First-principles data

We ran GGA-PBE on a (100)-oriented ordered PtGe0.5Si0.5 surface (Pmn21) (slab thickness = 3.7 Å) and found that its workfunction is 4.8 eV.